Simulation summary

Ta2NbGe6 (C222) by GGA-PBE → mean Nb–neighbor distance (10 nearest neighbors) 2.809 Å